Calculated properties

[rSCAN] AlBN2 (P-4m2) (remark: doubtful: the cell and its end members may not have kept one structure): alloy formation enthalpy from the F-43m parent compounds BN and AlN = 349.3 meV/atom
[PW91] Al3BN4 (P-43m) (remark: doubtful: it includes the strain energy of another functional's geometry): alloy formation enthalpy from the F-43m parent compounds BN and AlN = 219.0 meV/atom